First-principles data

At the DFT-r2SCAN level, Zr2PdSb3 (P-4m2) (r2SCAN structure) shows a product ρλ of resistivity and mean free path (constant mean free path, along a) of 14.5 ×10⁻¹⁶ Ω m², a product ρλ of resistivity and mean free path (constant mean free path, along c) of 73.8 ×10⁻¹⁶ Ω m² and a product ρλ of resistivity and mean free path (constant mean free path, from the conductivity's mean over directions) of 19.8 ×10⁻¹⁶ Ω m².